First-principles data

transition-state theory on r²SCAN+rVV10 predicts that H2 adsorbed on a full inhibitor layer of ethanol (bound by EtOH + OH* → C2H5O* + H2O; 3.4 per nm²) on amorphous SiO2 surface bearing 4.1 OH groups per nm² (10 Pa gas pressure, 1.45 nm² cell) (remark: this method missed its lab check on layers' densities and losses; one patch of a glass that a learned potential made; the slab has a lower form) has a log10 θeq of the intact molecule at 250 °C, neglecting reactions of -7.0.

DD-PBE0 on HSE06 geometries predicts that Al on Ti's site in tetragonal SrTiO3 (space group I4/mcm) (charge 0, spin 1/2, about C1 symmetry, nucleus: O with 1 Al at 1.92 Å, 1 Ti at 2.16 Å and 3 Sr at 2.75 to 2.81 Å, with the most spin) (remark: this charge is never the stable one; some of the distortion may be the host's own) has an isotropic part of the ¹⁷O hyperfine tensor of -32.3 MHz, a uniaxial hyperfine constant b of the oxygen-17 nucleus (A∥ = a + 2b) of -97.3 MHz, a ¹⁷O nuclear quadrupole coupling e²Qq/h of -11.3 MHz and a Voronoi spin population of the atom of 0.641 electrons.

r²SCAN + T-matrix and Boltzmann transport predicts that interstitial N in C (space group Fd-3m) (neutral, 1 unpaired electron) (remark: this method missed its lab check; leaves out scattering by the defect's spin or reorientation) has a phonon thermal conductivity at 300 K and a defect density of 1 × 10¹⁷ cm⁻³ of 2330 W/(m·K), a kL (300 K, defect conc. 1e18 cm⁻³) of 2240 W/(m·K), a lattice thermal conductivity κl (300 K, 1e19 defects/cm³) of 1730 W/(m·K), a phonon thermal conductivity at 300 K and a defect density of 1 × 10²⁰ cm⁻³ of 848 W/(m·K) and a kL (300 K, defect conc. 1e21 cm⁻³) of 354 W/(m·K).

r²SCAN+rVV10//rev-vdW-DF2 gives surface-bound SiH on the (10-11) facet of ruthenium (slab cell with a surface area of 0.93 nm²) a mean reaction energy per adsorbate for forming the adlayer from SiH4(g) and H2(g), at 15.1 nm⁻² of -1.69 eV.

HSE06//r²SCAN+rVV10 gives the hydroxylated (111) face of MgO with chlorine in place of 1.1 of the original 13.1 bridge-bonded OH groups per square nanometer (0.92 nm² slab cell) a highest occupied energy level in the top half of the slab with respect to vacuum of -5.47 eV and a LUMO energy of the top half of the slab with respect to the vacuum level of -0.77 eV.

CCSD(T)//ωB97X-D3(BJ) predicts that the gas-phase dissociative ionization e⁻ + SbH2(tBu) → SbH2⁺ + tBu + 2 e⁻ (remark: not checked against measurements) has a thermochemical threshold at 0 K of 10.68 eV.

DFT-r2SCAN predicts that an O atom (bonded to 3 Ga; 3.77 Å from the defect) at interstitial H (charge +1; as a hydroxyl; nearest metals Ga at 2.4 Å, Ga at 2.5 Å, Zn at 2.8 Å, Zn at 2.9 Å and Zn at 3.3 Å) in a-GaZnO (Ga:Zn = 2:1) (remark: not checked against measurements; a learned potential made the glass; includes a lasting rearrangement of the glass; without the cell's charged background, about 0.2 eV higher per unit of positive charge; with the core hole its sign may differ) has an initial-state O 1s core-level shift (CLS) from the mean O binding energy in the defect-free film of 0.55 eV and a change in the atom's initial-state O 1s binding energy on introducing the defect of -0.09 eV.

rev-vdW-DF2 predicts that HCHO adsorbed on the Ir(111) surface precovered with 3.9 × 10^14 CH/cm² (slab cell with a surface area of 1.03 nm²) (remark: this method missed its lab check on clean surfaces; an adsorbed state may be short-lived) has a ΔE_ads relative to the clean surface (positive = weaker adsorption) of 0.22 eV.

DFT-r2SCAN gives interstitial O in amorphous InGaZnO4 (cooled at 3 K/ps) (charge -2, as an oxide ion, with O bonded to Ga at 1.82 Å, Zn at 2.03 Å, In at 2.17 Å) (remark: a learned potential made the glass) a harmonic frequency of the defect's highest localized mode with the host clamped of 634 cm⁻¹ and a net Bader charge of that oxygen atom of -1.30 e.

r²SCAN+rVV10 predicts that Ce-doped monoclinic Hf0.5Zr0.5O2 (P21/c) with 6.25% of cation sites substituted (0% biaxial strain relative to the polar phase's (111) plane, lowest-energy orientation for this phase, one Hf15Zr15Ce2O64 SQS cell) (remark: not checked against measurements; the monoclinic phase is strongly distorted) has an energy relative to the polar orthorhombic Pca2_1 film of 44.7 meV per formula unit.

DFT-PBEsol predicts that off-center F on Ni's site in NiSi2 (space group Fm-3m) (remark: not checked against measurements; the real crystal may never be dilute in its defects) has a formation energy above that of the most favorable F site, at the Ni-rich extreme where the formation energy of a native defect falls to zero of 1.25 eV, a formation energy above that of the most favorable F site, at the Si-rich extreme where the formation energy of a native defect falls to zero of 0.00 eV and a formation energy relative to the most stable F site, at the midpoint of the chemical potential range of 0.19 eV.

RPBE//rev-vdW-DF2 gives the loss of one F atom from adsorbed SiH2F to the Mo(111) surface, leaving SiH2* and F* an activation energy from the adsorbed reactant of 0.35 eV.